Calculated properties

formula, case, functional, remark, reaction energy of the ligand's uptake [eV]
α-AlF3(01-12) at its sixfold-coordinated site, "reaction Al(NMe2)2* + F* + Ga(NMe2)3(g) → Al(NMe2)3* + GaF(NMe2)2(g) at a top Al atom (originally bonded to 6 F), periodic surface cell, 1.92 nm² in area", rev-vdW-DF2//r²SCAN+rVV10, not checked against measurements; a state may be metastable, 0.26
fluorine-terminated m-HfO2(-111) with a F surface density of 18.3 nm⁻², "reaction Hf(NH2)* + F* + NH3(g) → Hf(NH2)2* + HF(g) at a top Hf atom (originally bonded to 6 F; already out on the surface, 6.3 Å from its lattice site), 1.31 nm² cell of a rebuilt version of the surface", r²SCAN+rVV10, "not checked against measurements; the surface has many rebuilt forms, and lower ones may exist; the surface is metastable, as it has a lower form", 0.73